DFT results

* Cr4Rh4Pt5 (I4/m, No. 87): r2SCAN average Bader volume per Cr atom 9.8 Å³, average Bader volume per Rh atom 15.1 Å³, average Bader volume per Pt atom 17.0 Å³
* Ca2PdZn2 (C2/c, No. 15): r2SCAN average Bader volume per Ca atom 15.3 Å³, average Bader volume per Pd atom 31.8 Å³, average Bader volume per Zn atom 23.8 Å³
* LaRh2As2 (I4/mmm, No. 139): r2SCAN average Bader volume per La atom 22.0 Å³, average Bader volume per Rh atom 17.4 Å³, average Bader volume per As atom 19.3 Å³
* Cu2WSe4 (I-42m, No. 121): r2SCAN+rVV10 average Bader volume per Cu atom 14.1 Å³, average Bader volume per W atom 15.8 Å³, average Bader volume per Se atom 30.1 Å³
* BaCa2Cu (P4/mmm, No. 123): r2SCAN average Bader volume per Ba atom 45.4 Å³, average Bader volume per Ca atom 28.0 Å³, average Bader volume per Cu atom 41.3 Å³
* CrMn6Ge6 (P6/mmm, No. 191): r2SCAN average Bader volume per Cr atom 12.7 Å³, average Bader volume per Mn atom 11.3 Å³, average Bader volume per Ge atom 17.1 Å³
* HfIrPdAl (F-43m, No. 216): r2SCAN average Bader volume per Hf atom 12.0 Å³, average Bader volume per Ir atom 25.5 Å³, average Bader volume per Pd atom 18.9 Å³, average Bader volume per Al atom 7.3 Å³
* Ag2TeO4 (Pbam): r2SCAN average Bader volume per Ag atom 17.7 Å³, average Bader volume per Te atom 9.4 Å³, average Bader volume per O atom 12.4 Å³
* La4RhSe2S (P2/m): r2SCAN+rVV10 average Bader volume per La atom 22.9 Å³, average Bader volume per Rh atom 32.2 Å³, average Bader volume per Se atom 33.0 Å³, average Bader volume per S atom 28.5 Å³
* RbPbIrBr6 (P-31c, No. 163): r2SCAN+rVV10 average Bader volume per Rb atom 29.1 Å³, average Bader volume per Pb atom 26.6 Å³, average Bader volume per Ir atom 16.5 Å³, average Bader volume per Br atom 39.0 Å³
* Cs3Ag(PO4)2 (C2/m): r2SCAN average Bader volume per Cs atom 36.7 Å³, average Bader volume per Ag atom 18.4 Å³, average Bader volume per P atom 2.9 Å³, average Bader volume per O atom 17.1 Å³
* Sc5RhAg4 (P4/mmm, No. 123): r2SCAN average Bader volume per Sc atom 11.7 Å³, average Bader volume per Rh atom 25.8 Å³, average Bader volume per Ag atom 27.0 Å³
* Mg5PdAu2 (Pbam): r2SCAN average Bader volume per Mg atom 6.4 Å³, average Bader volume per Pd atom 35.8 Å³, average Bader volume per Au atom 37.5 Å³
* KNpPuBr6 (P-31c): r2SCAN+U average Bader volume per K atom 23.4 Å³, average Bader volume per Np atom 22.5 Å³, average Bader volume per Pu atom 25.0 Å³, average Bader volume per Br atom 44.9 Å³
* C30H22N2 (P-1): r2SCAN+rVV10 average Bader volume per C atom 10.8 Å³, average Bader volume per H atom 6.5 Å³, average Bader volume per N atom 10.9 Å³
* YbPd2Al3 (P6/mmm): r2SCAN average Bader volume per Yb atom 16.3 Å³, average Bader volume per Pd atom 27.9 Å³, average Bader volume per Al atom 11.2 Å³